{"formula": "unsupported (110) slab of rutile TiO₂ (space group P42/mnm) containing 6 cation layers", "case": "2×1 lateral cell (38 Å²), no adsorbates, 1 substitutional Zr at Ti sites, dopants in the subsurface cation layer", "xc": "LDA on r2SCAN+rVV10 geometries", "remark": "not checked against measurements", "solution energy (taking up monoclinic ZrO2 and giving off rutile TiO2) [eV per Zr]": 0.562, "change on doping in the vacuum-level step (face near the dopants minus far face) [eV]": 0.22}